First-principles data

Task: estimate the PBEsol result for La$_2$FeIr$_4$Pb$_3$ in P-4m2, #115.
Answer: elastic tensor component C$_{13}$ 120.4 GPa, elastic tensor component C$_{33}$ 175.4 GPa, elastic tensor component C$_{44}$ 20.07 GPa, largest local spin magnetic moment μ$_{spin}$ 2.907 μB, isotropic Poisson ratio (VRH) 0.419 and longitudinal sound velocity v$_l$ (polycrystalline) 3.429 km/s

Task: estimate the r2SCAN result for VIr$_2$Zn in P4/mmm, #123.
Answer: elastic tensor component C$_{13}$ 203.7 GPa, elastic tensor component C$_{33}$ 275.2 GPa, elastic tensor component C$_{44}$ 129.4 GPa, isotropic Poisson ratio (VRH) 0.322, longitudinal sound velocity v$_l$ (polycrystalline) 4.912 km/s and transverse wave speed c$_T$ in a polycrystalline solid 2.515 km/s

Q: What does LDA give for FeRh$_4$Zn$_2$Sn in P4/mmm, #123?
A: The elastic tensor component C$_{13}$ is 181.8 GPa, the elastic tensor component C$_{33}$ is 313.5 GPa, the elastic tensor component C$_{44}$ is 118.8 GPa, the largest local spin magnetic moment μ$_{spin}$ is 3.177 μB, the E$_{MAE}$ (easy axis > 0) is -0.085 meV atom⁻¹ and the MAE per unit volume (positive for easy-axis anisotropy) is -1.014 MJ/m³.

Q: What does r2SCAN give for Pt2PdFe3 in P3m1?
A: The elastic tensor component C$_{13}$ is 139.2 GPa, the elastic tensor component C$_{33}$ is 318.7 GPa, the elastic tensor component C$_{44}$ is 37.76 GPa, the largest local spin magnetic moment μ$_{spin}$ is 3.255 μB, the isotropic Poisson ratio (VRH) is 0.391 and the longitudinal sound velocity v$_l$ (polycrystalline) is 4.489 km/s.

Task: estimate the LDA result for Al$_3$PAs$_2$ in I-4m2, #119.
Answer: elastic tensor component C$_{13}$ 58.53 GPa, elastic tensor component C$_{33}$ 119.0 GPa, elastic tensor component C$_{44}$ 57.92 GPa, isotropic Poisson ratio (VRH) 0.261, theoretical Vickers hardness (H$_v$, empirical model) 6.787 GPa and longitudinal sound velocity v$_l$ (polycrystalline) 6.424 km/s

Q: What does PBEsol give for Nb$_2$Ga in I4/mmm, #139?
A: The elastic tensor component C$_{13}$ is 116.5 GPa, the elastic tensor component C$_{33}$ is 292.0 GPa, the elastic tensor component C$_{44}$ is 60.54 GPa, the isotropic Poisson ratio (VRH) is 0.321, the longitudinal sound velocity v$_l$ (polycrystalline) is 5.615 km/s and the transverse wave speed c$_T$ in a polycrystalline solid is 2.881 km/s.

Task: estimate the HSE06 result for TaAu3 in I4/mmm.
Answer: elastic tensor component C$_{13}$ 191.3 GPa, elastic tensor component C$_{33}$ 226.3 GPa, elastic tensor component C$_{44}$ 109.6 GPa, isotropic Poisson ratio (VRH) 0.377, longitudinal sound velocity v$_l$ (polycrystalline) 3.808 km/s and transverse wave speed c$_T$ in a polycrystalline solid 1.690 km/s

Task: estimate the r2SCAN+D3(BJ) result for ordered Hf$_{0.75}$Ti$_{0.25}$S$_2$ in R-3m, #166.
Answer: elastic tensor component C$_{13}$ 9.81 GPa, elastic tensor component C$_{33}$ 36.99 GPa, elastic tensor component C$_{44}$ 4.50 GPa and isotropic Poisson ratio (VRH) 0.270

Q: What does r2SCAN give for TiMn$_4$Mo$_5$ in P4/mmm, #123 (remark: doubtful)?
A: The elastic tensor component C$_{13}$ is 125.6 GPa, the elastic tensor component C$_{33}$ is 191.6 GPa, the elastic tensor component C$_{44}$ is 54.00 GPa, the largest local spin magnetic moment μ$_{spin}$ is 2.753 μB, the isotropic Poisson ratio (VRH) is 0.359 and the longitudinal sound velocity v$_l$ (polycrystalline) is 5.024 km/s.

Task: estimate the PBEsol result for SrMnZnSb in P4/nmm, #129 (remark: not the ground state).
Answer: elastic tensor component C$_{13}$ 39.78 GPa, elastic tensor component C$_{33}$ 54.98 GPa, elastic tensor component C$_{44}$ 6.50 GPa, largest local spin magnetic moment μ$_{spin}$ 2.252 μB, isotropic Poisson ratio (VRH) 0.382 and longitudinal sound velocity v$_l$ (polycrystalline) 3.280 km/s

Q: What does PBEsol give for Zn$_2$SbFe$_3$O$_8$ in R-3m, #166?
A: The elastic tensor component C$_{13}$ is 115.8 GPa, the elastic tensor component C$_{33}$ is 325.7 GPa, the elastic tensor component C$_{44}$ is 54.28 GPa, the largest local spin magnetic moment μ$_{spin}$ is 3.640 μB, the isotropic Poisson ratio (VRH) is 0.346 and the longitudinal sound velocity v$_l$ (polycrystalline) is 6.363 km/s.

Q: What does HSE06 give for Co$_3$Pt$_4$Cu in P4/mmm, #123?
A: The elastic tensor component C$_{13}$ is 166.8 GPa, the elastic tensor component C$_{33}$ is 213.0 GPa, the elastic tensor component C$_{44}$ is 81.31 GPa, the largest local spin magnetic moment μ$_{spin}$ is 2.482 μB, the isotropic Poisson ratio (VRH) is 0.346 and the longitudinal sound velocity v$_l$ (polycrystalline) is 4.191 km/s.

Task: estimate the HSE06 result for Hf2C in P-3m1 (on the lattice of Ta2C).
Answer: elastic tensor component C$_{13}$ 157.0 GPa, elastic tensor component C$_{33}$ 489.0 GPa, elastic tensor component C$_{44}$ 72.49 GPa, isotropic Poisson ratio (VRH) 0.314, longitudinal sound velocity v$_l$ (polycrystalline) 5.295 km/s and transverse wave speed c$_T$ in a polycrystalline solid 2.755 km/s

Q: What does PBEsol give for BaAg$_2$ in P6/mmm, #191?
A: The elastic tensor component C$_{13}$ is 27.01 GPa, the elastic tensor component C$_{33}$ is 38.00 GPa, the elastic tensor component C$_{44}$ is 19.70 GPa, the isotropic Poisson ratio (VRH) is 0.311, the longitudinal sound velocity v$_l$ (polycrystalline) is 2.979 km/s and the transverse wave speed c$_T$ in a polycrystalline solid is 1.559 km/s.

Task: estimate the r2SCAN result for La3CuZrS7 in P63.
Answer: elastic tensor component C$_{13}$ 49.28 GPa, elastic tensor component C$_{33}$ 67.43 GPa, elastic tensor component C$_{44}$ 15.89 GPa, isotropic Poisson ratio (VRH) 0.366, longitudinal sound velocity v$_l$ (polycrystalline) 4.150 km/s and transverse wave speed c$_T$ in a polycrystalline solid 1.908 km/s

Task: estimate the r2SCAN result for FePt5 in P4/mmm.
Answer: elastic tensor component C$_{13}$ 201.2 GPa, elastic tensor component C$_{33}$ 336.3 GPa, elastic tensor component C$_{44}$ 78.99 GPa, largest local spin magnetic moment μ$_{spin}$ 3.317 μB, isotropic Poisson ratio (VRH) 0.365 and longitudinal sound velocity v$_l$ (polycrystalline) 4.257 km/s